DFT results

Q: What does HSE06 give for Zn3Sn (space group Pm-3m, #221) (remark: doubtful)?
A: The average Fermi velocity is 14.02 10⁵ m/s.